r2SCAN run on Ag3GdLi6 (C2/m) finished: maximum atomic magnetic moment μ_max = 7.24 μ_B, μ_0M = 0.00 T, magnitude of the spin polarisation of the Fermi-level density of states = 0.0 %, energetic preference for ferromagnetism over the lowest-lying alternative ordering = -12 meV per magnetic atom
r2SCAN run on HfGdH4 (P4/mmm) finished: maximum atomic magnetic moment μ_max = 6.89 μ_B, μ_0M = 1.36 T, magnitude of the spin polarisation of the Fermi-level density of states = 22 %, energetic preference for ferromagnetism over the lowest-lying alternative ordering = 8 meV per magnetic atom
PBE run on TaHfGd2N4 (P2/m) finished: maximum atomic magnetic moment μ_max = 6.77 μ_B, μ_0M = 1.54 T, magnitude of the spin polarisation of the Fermi-level density of states = 18 %, energetic preference for ferromagnetism over the lowest-lying alternative ordering = 4 meV per magnetic atom
r2SCAN run on BeNi3Fe2 (P4/mmm) (remark: the magnetic order is undecided) finished: maximum atomic magnetic moment μ_max = 2.97 μ_B, μ_0M = 1.32 T, magnitude of the spin polarisation of the Fermi-level density of states = 39 %, energetic preference for ferromagnetism over the lowest-lying alternative ordering = 3.1 meV per magnetic atom
r2SCAN run on RuCr3Li2O8 (R3m) finished: maximum atomic magnetic moment μ_max = 2.24 μ_B, μ_0M = 0.00 T, energetic preference for ferromagnetism over the lowest-lying alternative ordering = -108 meV per magnetic atom
r2SCAN run on MnFeVTe3 (R3m) finished: maximum atomic magnetic moment μ_max = 4.36 μ_B, μ_0M = 0.00 T, energetic preference for ferromagnetism over the lowest-lying alternative ordering = -111 meV per magnetic atom
r2SCAN run on CoWN2 (R3m) finished: maximum atomic magnetic moment μ_max = 2.32 μ_B, μ_0M = 0.00 T, energetic preference for ferromagnetism over the lowest-lying alternative ordering = -36 meV per magnetic atom
r2SCAN run on KBaFeO2 (P4/nmm) (remark: the magnetic order is undecided) finished: maximum atomic magnetic moment μ_max = 2.39 μ_B, μ_0M = 0.34 T, magnitude of the spin polarisation of the Fermi-level density of states = 100 %, energetic preference for ferromagnetism over the lowest-lying alternative ordering = 0.0 meV per magnetic atom
PBE run on V3As2 (P4/m) finished: maximum atomic magnetic moment μ_max = 1.17 μ_B, μ_0M = 0.13 T, magnitude of the spin polarisation of the Fermi-level density of states = 17 %, energetic preference for ferromagnetism over the lowest-lying alternative ordering = 19 meV per magnetic atom
r2SCAN run on EuTh2MgP4 (R-3m) (remark: the magnetic order is undecided) finished: maximum atomic magnetic moment μ_max = 6.68 μ_B, μ_0M = 0.00 T, magnitude of the spin polarisation of the Fermi-level density of states = 0.0 %, energetic preference for ferromagnetism over the lowest-lying alternative ordering = -2 meV per magnetic atom
r2SCAN+U run on VMn2O6 (P1) (remark: the magnetic order is undecided) finished: maximum atomic magnetic moment μ_max = 3.36 μ_B, μ_0M = 0.00 T
r2SCAN+U run on K2CoFeO4 (Pc) finished: maximum atomic magnetic moment μ_max = 3.64 μ_B, μ_0M = 0.09 T, energetic preference for ferromagnetism over the lowest-lying alternative ordering = -314 meV per magnetic atom
r2SCAN run on Cu(OH)F (P21) finished: maximum atomic magnetic moment μ_max = 0.67 μ_B, μ_0M = 0.00 T, energetic preference for ferromagnetism over the lowest-lying alternative ordering = -40 meV per magnetic atom
r2SCAN run on monoclinic double perovskite MnSr2TeO6 finished: maximum atomic magnetic moment μ_max = 4.09 μ_B, μ_0M = 0.00 T, energetic preference for ferromagnetism over the lowest-lying alternative ordering = -51 meV per magnetic atom
r2SCAN+U run on Re2NiMgO6 (R3) finished: maximum atomic magnetic moment μ_max = 1.65 μ_B, μ_0M = 0.22 T
r2SCAN run on RuKO2F (I4_1/a) finished: maximum atomic magnetic moment μ_max = 0.85 μ_B, μ_0M = 0.00 T, energetic preference for ferromagnetism over the lowest-lying alternative ordering = -72.5 meV per magnetic atom
r2SCAN run on MoCr3Se6 (R-3) finished: maximum atomic magnetic moment μ_max = 2.99 μ_B, μ_0M = 0.00 T, energetic preference for ferromagnetism over the lowest-lying alternative ordering = -16 meV per magnetic atom
r2SCAN run on ScMnBi2 (P-6m2) (remark: the magnetic order is undecided) finished: maximum atomic magnetic moment μ_max = 4.11 μ_B, μ_0M = 0.43 T, magnitude of the spin polarisation of the Fermi-level density of states = 10 %, energetic preference for ferromagnetism over the lowest-lying alternative ordering = 4 meV per magnetic atom
r2SCAN+rVV10 run on RuP2O7 (P2_1) finished: maximum atomic magnetic moment μ_max = 1.12 μ_B, μ_0M = 0.00 T, energetic preference for ferromagnetism over the lowest-lying alternative ordering = -16 meV per magnetic atom
r2SCAN run on LiCaCuF6 (R-3) finished: maximum atomic magnetic moment μ_max = 1.21 μ_B, μ_0M = 0.00 T, energetic preference for ferromagnetism over the lowest-lying alternative ordering = -3 meV per magnetic atom
r2SCAN run on SnUPa2 (P4/mmm) finished: maximum atomic magnetic moment μ_max = 1.83 μ_B, μ_0M = 0.00 T, magnitude of the spin polarisation of the Fermi-level density of states = 0.0 %, energetic preference for ferromagnetism over the lowest-lying alternative ordering = -88 meV per magnetic atom
r2SCAN+U run on LiFeCrF6 (Cmmm) (remark: the magnetic order is undecided) finished: maximum atomic magnetic moment μ_max = 3.46 μ_B, μ_0M = 0.12 T, energetic preference for ferromagnetism over the lowest-lying alternative ordering = -5.9 meV per magnetic atom
r2SCAN run on AlCoSc (R-3m) finished: maximum atomic magnetic moment μ_max = 1.66 μ_B, μ_0M = 0.00 T, magnitude of the spin polarisation of the Fermi-level density of states = 0.0 %, energetic preference for ferromagnetism over the lowest-lying alternative ordering = -6 meV per magnetic atom
PBE run on VTaHfO6 (P312) finished: maximum atomic magnetic moment μ_max = 1.40 μ_B, μ_0M = 0.00 T, energetic preference for ferromagnetism over the lowest-lying alternative ordering = -5 meV per magnetic atom